First-principles data

triclinic RbCa(OH)$_{3}$ (P1), compare: mixture by BEEF-vdW against the same mixture => reaction energy for formation from competing phases with the BEEF-vdW functional 24 meV per atom
BiMg2AlO6 (R3), compare: mixture by BEEF-vdW against the same mixture => reaction energy for formation from competing phases with the BEEF-vdW functional 61 meV per atom
tetragonal TiCoH$_{4}$ (P4/nmm), compare: mixture by BEEF-vdW against the same mixture => reaction energy for formation from competing phases with the BEEF-vdW functional 133 meV per atom
trigonal Ca$_{3}$InGeI$_{5}$ (P3m1), compare: mixture by BEEF-vdW against the same mixture => reaction energy for formation from competing phases with the BEEF-vdW functional 62 meV per atom
chalcopyrite CuBSe$_{2}$ (I$\bar{4}$2d), compare: mixture by BEEF-vdW against the same mixture => reaction energy for formation from competing phases with the BEEF-vdW functional 57 meV per atom
tetragonal Y$_{4}$MgH$_{6}$ (I4/mmm), compare: mixture by BEEF-vdW against the same mixture => reaction energy for formation from competing phases with the BEEF-vdW functional 11 meV per atom
monoclinic Si$_{2}$O$_{3}$(SO$_{4}$) (C2), compare: mixture by BEEF-vdW against the same mixture => reaction energy for formation from competing phases with the BEEF-vdW functional -11 meV per atom